According to r2SCAN molecular dynamics, one impact of a neutral 50 eV Xe atom on bare (100) face of Si with tilted dimers in p(2×2) periodicity (launched straight down at a 0 K slab, toward a spot 0.1 Å from the highest Si atom, on a line 0.10 Å from a top Si and 1.82 Å from another Si 1.4 Å below the top, depths counted down from the highest host atom, negative values lying above it) (remark: one trajectory, not a mean) has a total kinetic energy of the slab atoms after 1.3 fs of 0.00 eV, a total kinetic energy of the slab atoms after 8.9 fs of 0.00 eV, a total kinetic energy of the slab atoms after 16.5 fs of 0.02 eV, a total kinetic energy of the slab atoms after 24.2 fs of 0.27 eV, a total kinetic energy of the slab atoms after 32.2 fs of 4.33 eV and a total kinetic energy of the slab atoms after 34 fs of 7.10 eV.